DFT results

Formula & Symmetry & Case & Theory & Calculated widest gap near the Fermi level [eV] & Calculated gap between filled and empty levels [eV] \\
\hline
SrCuF4 & I4/mcm & Li substituting for Cu, 1 in 4 & PBEsol & 3.809 & 0.000 \\